{"formula": "Sc6NiSe2", "sg": "P-62m", "xc": "r2SCAN meta-GGA", "σ_abs/V for a small spherical nanoparticle in water at λ = 400–700 nm [μm²/μm³]": 20, "σ_abs/V for a small spherical nanoparticle in water at λ = 700–1350 nm [μm²/μm³]": 5.9}
{"formula": "Ru₂Ta₃V", "sg": "Cmmm, no. 65", "xc": "r2SCAN meta-GGA", "σ_abs/V for a small spherical nanoparticle in water at λ = 400–700 nm [μm²/μm³]": 9.9, "σ_abs/V for a small spherical nanoparticle in water at λ = 700–1350 nm [μm²/μm³]": 3.0}
{"formula": "La3BiTe2", "sg": "Cmmm", "xc": "r2SCAN+rVV10", "σ_abs/V for a small spherical nanoparticle in water at λ = 400–700 nm [μm²/μm³]": 13, "σ_abs/V for a small spherical nanoparticle in water at λ = 700–1350 nm [μm²/μm³]": 17}
{"formula": "AuSn₃Te₄", "sg": "R3m, no. 160", "xc": "r2SCAN+rVV10", "σ_abs/V for a small spherical nanoparticle in water at λ = 400–700 nm [μm²/μm³]": 11, "σ_abs/V for a small spherical nanoparticle in water at λ = 700–1350 nm [μm²/μm³]": 3.0}